Calculated properties

Co4Al3Ge (Pmmm) / DFT-HSE06 / near-Fermi-level density of states (DOS, window half-width ≈ 0.4 eV): 0.279 states/eV per atom / spin polarisation of the electronic states near the Fermi level: 5.11 % / largest atomic spin magnetic moment: 0.904 μB
Cu1 Si1 Y1 (P6$_3$/mmc), lanthanum on the yttrium site, on 1 of 8 sublattice sites / DFT-PBEsol / near-Fermi-level density of states (DOS, window half-width ≈ 0.4 eV): 0.470 states/eV per atom
Ba2 O6 Re1 Yb1 (Fm$\bar{3}$m) / mBEEF / near-Fermi-level density of states (DOS, window half-width ≈ 0.4 eV): 0.541 states/eV per atom
Co1 Ir1 Zn6 (Pmm2), neutral missing zinc atom (site 2 of 4), 32-atom supercell / rev-vdW-DF2 / near-Fermi-level density of states (DOS, window half-width ≈ 0.4 eV): 0.431 states/eV per atom
BaNi2Ga2 (I4/mmm), neutral B interstitial, 25-atom cell / DFT-r2SCAN / near-Fermi-level density of states (DOS, window half-width ≈ 0.4 eV): 0.597 states/eV per atom
Cu4 Zn1 Zr1 (F$\bar{4}$3m), neutral missing zirconium atom, 24-atom supercell / HSE03 / near-Fermi-level density of states (DOS, window half-width ≈ 0.4 eV): 0.389 states/eV per atom
Sr1 Zn3(100) (C2/m), film 15.2 angstroms in thickness / BEEF-vdW / near-Fermi-level density of states (DOS, window half-width ≈ 0.4 eV): 0.543 states/eV per atom
Nb8N (P42/mnm), W substituting for Nb (14-fold site), 1 in 32 / DFT (LDA) / near-Fermi-level density of states (DOS, window half-width ≈ 0.4 eV): 0.859 states/eV per atom
Al1 Ga1 In1 N2 P1 (C2) / DFT (LDA) / near-Fermi-level density of states (DOS, window half-width ≈ 0.4 eV): 0.066 states/eV per atom
In1 Ru2 Y3 (P4/mmm), zinc on the indium site, on 1 of 4 sublattice sites / DFT-r2SCAN / near-Fermi-level density of states (DOS, window half-width ≈ 0.4 eV): 0.522 states/eV per atom
Al1 Co3 Nb1 Ni3 (Amm2), neutral missing cobalt atom (site 2 of 2), 32-atom supercell / vdW-DF / near-Fermi-level density of states (DOS, window half-width ≈ 0.4 eV): 1.036 states/eV per atom / spin polarisation of the electronic states near the Fermi level: -31.43 % / net μ$_{spin}$ per cell: 8.614 μB / largest atomic spin magnetic moment: 0.823 μB
TiMo3S2Se6 (Cm), Cl substituting for S (next to 1 Mo and 2 Ti), 1 in 4 / r²SCAN+D3(BJ)-ATM / near-Fermi-level density of states (DOS, window half-width ≈ 0.4 eV): 0.251 states/eV per atom
Au2 Mg1 Y1 (P6$_3$/mmc), manganese on the magnesium site, on 1 of 8 sublattice sites / mBEEF / near-Fermi-level density of states (DOS, window half-width ≈ 0.4 eV): 0.506 states/eV per atom / spin polarisation of the electronic states near the Fermi level: -0.92 % / net μ$_{spin}$ per cell: 4.125 μB / largest atomic spin magnetic moment: 4.282 μB
D019 MoCo3 (P63/mmc) / PBEsol+SOC / near-Fermi-level density of states (DOS, window half-width ≈ 0.4 eV): 0.963 states/eV per atom / largest atomic spin magnetic moment: 0.369 μB / magnitude of the largest atomic orbital magnetic moment: 0.013 μB
ordered InAs$_{0.4}$Sb$_{0.6}$ (C2/m), neutral missing indium atom (next to 3 As and 3 Sb), 30-atom supercell / DFT-r2SCAN / near-Fermi-level density of states (DOS, window half-width ≈ 0.4 eV): 0.408 states/eV per atom
ZrNi5As (P4/mmm), Sn substituting for As, 1 in 4 / DFT-PBEsol / near-Fermi-level density of states (DOS, window half-width ≈ 0.4 eV): 0.417 states/eV per atom